First-principles data

| Formula | Functional | Remark | Result |
|---|---|---|---|
| substrate-free 1L 2H-WS2 containing an intralayer C interstitial | rev-vdW-DF2 | the same atoms are lower as another defect; a charge between them is left out, and may be lower; an unsure charge correction; such values missed their lab check | (0/−2) thermodynamic transition level above the valence band edge 2.46 eV; (0/−2) thermodynamic transition level below the conduction band edge -0.59 eV; ε(0/-2) − E_vac -3.47 eV |
| the gas-phase dissociation GaMeBr⁺ → GaMe⁺ + Br | ωB97M-V//ωB97X-D3(BJ) | not checked against measurements | energy of dissociation at 0 K 3.21 eV |